When C on O's site next to F on O's site in monoclinic HfO2 (P21/c) is calculated with DFT-HSE06, the metastable transition level above valence band (+4/+3) is 2.67 eV, the metastable transition level below conduction band (+4/+3) is 3.01 eV, the metastable transition level above valence band (+3/+2) is 2.50 eV, the metastable transition level below conduction band (+3/+2) is 3.19 eV, the metastable transition level above valence band (+2/+1) is 2.93 eV and the metastable transition level below conduction band (+2/+1) is 2.76 eV.
When Mn incorporated on the Sn sublattice in Ag2ZnSnS4 (I-4) is calculated with r2SCAN with HSE06 band edges (remark: further charges may be stable), the zero phonon line (hole capture at charge -1) is 0.93 eV, the relaxation energy (hole capture at charge -1) is 0.12 eV, the emission peak if radiative (hole capture at charge -1) is 0.81 eV and the emission width at 300 K (hole capture at charge -1) is 0.19 eV.
When the Si self-interstitial in clinoenstatite (MgSiO3) (growth conditions most conducive to defect formation) is calculated with r2SCAN with HSE06 band edges (remark: further charges may be stable), the formation energy with Fermi level at valence band top (charge +4) is -8.00 eV, the formation energy with Fermi level at valence band top (charge +3) is -5.01 eV, the formation energy with Fermi level at valence band top (charge +2) is -2.17 eV, the formation energy with Fermi level at valence band top (charge +1) is 2.39 eV and the formation energy with Fermi level at valence band top (charge 0) is 6.89 eV.
When the (130) surface of Ti3CuO (Cmcm) (ending in Cu over 3 Ti) is calculated with DFT-r2SCAN, the surface energy is 1.86 J/m2.
We ran DFT-r2SCAN on the (111) surface of TmTl (Pm-3m) (ending in Tl over Tm) and found that its work function is 4.11 eV.
When the (100) surface of AgSnF5 (C2/c) (ending in F over F and AgSnF) is calculated with DFT-r2SCAN, the outer atoms move out from slab middle (F) is 0.09 Å.
When H_i diffusion in anatase TiO2 (q=+1) is calculated with RPA+ on HSE06's orbitals (remark: this method missed its lab check), the migration barrier (within the (0 0 1) plane) is 0.54 eV.
When a Te vacancy defect in CuGaTeSe (Cc) (growth conditions most conducive to defect formation) is calculated with r2SCAN+rVV10 with HSE06 band edges (remark: further charges may be stable), the formation energy with Fermi level in mid gap is 2.15 eV.
When the (103) surface of Ca10Bi4O3 (I4/mmm) (ending in half a plane of Ca over CaO) is calculated with r2SCAN+rVV10, the outer atoms move out from slab middle (Ca) is 0.11 Å.
When the Cu3Sn(110) surface (Cmcm) (top layer Cu, then Cu, Sn, Cu and Sn) is calculated with DFT-r2SCAN, the work function is 4.45 eV.
We ran r2SCAN+rVV10 with HSE06 band edges on Se on the Zn site in Zn3TeSe2 (Cc) (lattice site 4a (0.03 0.41 0.02), growth environment most favourable for its incorporation) and found that its formation energy with Fermi level at valence band top (charge +2) is 2.03 eV, its formation energy with Fermi level at valence band top (charge +1) is 2.12 eV, its formation energy with Fermi level at valence band top (charge 0) is 2.72 eV, its formation energy with Fermi level at valence band top (charge -1) is 4.19 eV and its formation energy with Fermi level at valence band top (charge -2) is 5.79 eV.
When a neutral In vacancy defect in PrNiIn4 (Cmcm) (4a site (0, 0, 0), In-rich conditions) is calculated with DFT-r2SCAN, the defect formation energy is 0.90 eV.
We ran DFT-r2SCAN on the EuNi2P4(001) surface (Fddd) (top layer 2 P, then Ni) and found that its work function is 5.28 eV.
We ran r2SCAN with HSE06 band edges on O vacancy in Ba2YTaO6 (I4/m) (site 4e at 0 0 0.26, in the growth that favours it most) (remark: further charges may be stable) and found that its formation energy with Fermi level in mid gap is -1.38 eV.
We ran DFT-r2SCAN on the Zr5Al3(101) surface (I4/mcm) (top layer Zr, then Al) and found that its moment within spheres of topmost atoms (Zr) is 0.47 μB.
When the Gd4B3C4(010) surface (P2/m) (top layer Gd2B2C2, then Gd2BC2 and, on the other side, top layer Gd2BC2, then Gd2B2C2) is calculated with DFT-r2SCAN, the mean surface energy is 1.89 J/m² and the mean tensile surface stress averaged over directions is 0.6 N/m.